| Crystal | Symmetry | System | Functional | Volumetric mass density [g/cc] | Mean NN distance [Å] | Minimum first-shell distance around Mn [Å] | Maximum first-shell bond length around manganese [Å] | Strain along the (001) plane normal [%] |
|---|---|---|---|---|---|---|---|---|
| TiMnCoSn | F-43m | +3% biaxial strain in the (001) plane | r²SCAN | 8.188 | 2.645 | 2.645 | 2.645 | -1.865 |